BST50 in P4mm, tetragonal, N replacing O (site 4 of 4), 4.17% N substitution / WC / net spin moment of the cell: 1 μB / largest spin moment on one atom: 0.419 μB
hafnium trialuminide in C2/m, monoclinic, neutral Hf vacancy, Hf-rich limit, 32-atom supercell / PBEsol / formation energy: 2.29 eV
HgGeSe2 in Pmn21, orthorhombic / HSE06 / computed smallest direct gap: 1.059 eV
HfTi3N4 in R-3m, rhombohedral, neutral native N interstitial, 32-atom supercell, elemental reference states / PET-OMAD-S (machine-learned potential) / formation energy: 4.36 eV
Li2TaNbO6 in Amm2, orthorhombic / PBE / volume: 14.4 Å³ per atom
dinickel boride (101) in I4/mcm, tetragonal, film 6.4 angstroms in thickness / r2SCAN / density of states within about 0.2 eV of the Fermi level: 0.621 states/eV per atom
VNbC2 in P-6m2 / PBEsol / lattice constant a: 2.933 Å / lattice constant c: 5.491 Å
In2SeS in Cm, sheet, 2 layers / PBE+D3(BJ) / mean distance to the nearest neighbour: 2.577 Å / height between the outermost atoms: 13.68 Å / mean spacing of the layers: 8.215 Å
α-quartz germania in P3221, trigonal, N replacing O, 16.7% N substitution / HSE06@PBE / computed gap between filled and empty levels: 2.795 eV / net spin moment of the cell: 1 μB / largest spin moment on one atom: 0.310 μB
Hf3CN2 in P-3m1, (10-10) surface, 11.2 Å film / PBE / mean distance to the nearest neighbour: 2.172 Å / distance between the film's outermost nuclei: 9.906 Å / shortest distance between two atoms: 2.016 Å
fcc magnesium / PBEsol / lattice constant a: 4.489 Å
Cs4CdAsP (11-20) in R3m, rhombohedral, film 12.4 angstroms in thickness / PBEsol / computed band gap: 0.49 eV
WSSe in R3m, rhombohedral, atomically thin sheet, 2 ML / LDA / hole mass (harmonic mean over directions): 1.042 m_e
fcc nickel (001), film 5.2 angstroms in thickness / LDA / work function: 5.08 eV [experiment: work function = 5.22 eV ((001) face)]
zinc thiogallate in R-3m, rhombohedral, atomically thin sheet, 1-layer slab / revPBE+D3(BJ) / ionization potential: 5.16 eV
iridium monosilicide (001) in P213, cubic, film 4.7 angstroms in thickness / HSE06 (remark: doubtful: the step to a band edge, which was taken from another method's bands, may not hold here) / electron affinity: 4.68 eV
Bi4O4Cl3Br in Amm2, orthorhombic / optB88-vdW / volume: 20.2 Å³ per atom
TaNb2C3 in Immm, orthorhombic, (001) biaxial strain ε = +2% (a {110} plane of the underlying cubic structure) / LDA / lattice constant a: 3.190 Å / lattice constant b: 4.510 Å / lattice constant c: 9.275 Å
Li4Rh2ZnPb in R3m, rhombohedral, neutral Li vacancy (site 4 of 4), 32-atom supercell, elemental reference states / PBEsol / formation energy: 1.32 eV
Mg4Cd3O7 in C2/m, monoclinic / SevenNet-l3i5 (machine-learned potential) / shear modulus (Hill average): 65.42 GPa / Young's modulus (Hill average): 169.6 GPa / highest zone-centre vibration of the computed cell: 541.8 cm⁻¹ / Poisson's ratio (Hill average): 0.296 / longitudinal speed of sound in a polycrystal: 6.333 km/s / transverse speed of sound in a polycrystal: 3.406 km/s
tungsten mononitride in P63mc, hexagonal / LDA / lattice constant a: 2.872 Å / lattice constant c: 6.356 Å / density: 14.47 g/cm³ / mean distance to the nearest neighbour: 1.974 Å / shortest distance between two atoms: 1.974 Å [experiment: WN (phase not stated): density = 15940 kg/m³, or 15.94 g/cm³]
marcasite iron ditelluride (010) in Pnnm, orthorhombic, film 15.4 angstroms in thickness / PBE / work function: 4.54 eV
tantalum disilicide (110) in I4/mmm, tetragonal, film 9.3 angstroms in thickness / PBEsol / density of states within about 0.2 eV of the Fermi level: 0.594 states/eV per atom
BeTeO4 in I-4, tetragonal, neutral Te vacancy, 30-atom simulation cell / HSE06 / computed widest gap near the Fermi level: 3.182 eV / computed gap between filled and empty levels: 3.182 eV / net spin moment of the cell: 2 μB / largest spin moment on one atom: 0.312 μB